Calculated properties

| crystal | symmetry | case | theory | remark | defect formation energy [eV] |
|---|---|---|---|---|---|
| Mo2SSe2Te | P3m1, trigonal | neutral Te-on-Se antisite (Te_Se) (site 1 of 2), 24-atom cell, from the pure elements | DFT (r2SCAN) | doubtful: it includes the strain energy of another functional's geometry | 0.83 |
| Ba3Sr2Ta2Nb2O15 | P3m1, trigonal | neutral O vacancy (V_O) (site 1 of 5), 24-atom cell, from the pure elements | SevenNet-l3i5+D3(BJ) (machine-learned potential) | - | 5.46 |
| inverse perovskite LiSrH3 | Pm-3m | neutral H vacancy, 40-atom cell, from the pure elements | DFT (PBEsol) | - | 1.34 |
| SnBiSbTe4 | R3m, rhombohedral | neutral Bi-on-Te antisite (Bi_Te) (next to 3 Bi), 28-atom cell, from the pure elements | MACE-MPA-0 (machine-learned potential) | doubtful: it includes the strain energy of another functional's geometry | 0.60 |
| Hf2TiSiO8 | Cmm2, orthorhombic | neutral O vacancy (V_O) (site 2 of 4), 24-atom cell, from the pure elements | DFT (PBE) | - | 5.64 |
| MnFe7N2 | P4/mmm | neutral N vacancy, 40-atom cell, from the pure elements | DFT (PBE) | - | 1.36 |
| half-Heusler MgCuSn | - | neutral B interstitial (B_i), 24-atom cell, from the pure elements | PET-OMat-S (machine-learned potential) | - | 2.75 |
| rocksalt lead monoselenide | Fm-3m, cubic | neutral Pb vacancy (V_Pb), 32-atom cell, Se-rich | DFT (PBE) | doubtful | 1.13 |
| GaAlN2 | P3m1, trigonal | neutral N vacancy (V_N) (next to 1 Al and 3 Ga), 36-atom cell, from the pure elements | DFT (PBEsol) | - | 4.34 |
| TaSiC2 | P3m1, trigonal | neutral Si vacancy (V_Si), 36-atom cell, from the pure elements | DFT (PBE) | - | 3.09 |
| molybdenum | Im-3m, cubic | neutral N interstitial (N_i), 32-atom cell, from the pure elements | r2SCAN+D3(BJ)-ATM | doubtful | 0.51 |
| In3AlAs4 | R3m, rhombohedral | neutral In vacancy (V_In) (site 2 of 3), 32-atom cell, from the pure elements | MACE-MPA-0 (machine-learned potential) | - | 1.98 |